LDA predicts that the (11-20) facet of hexagonal tungsten molybdenum nitride WMoN2 (P6_3/mmc) (film thickness 7.0 Å) has an electronic density of states near the Fermi level (within about 0.2 eV) of 0.572 states/eV per atom. PBE gives the (001) facet of monoclinic platinum palladium telluride PtPdTe4 (P2_1/c) (film thickness 6.6 Å) (remark: doubtful: it includes the strain energy of another functional's geometry) an E_surf of 0.1 J m-2.